First-principles data

r2SCAN run on SnGeSi6O16 (C2) (remark: doubtful: it includes the strain energy of another functional's geometry) finished: ΔH_mix relative to GeSi3O8 (C2) and SnSi3O8 (C2) = 0.975 meV per atom